First-principles data

compound, symmetry, system, functional, result
NbAs2, C2/m, "(100) surface, 16.4 Å film", HSEsol, work function 4.86 eV
NbCr3C4, C2/m, -, PBE, formation energy -0.04 eV per atom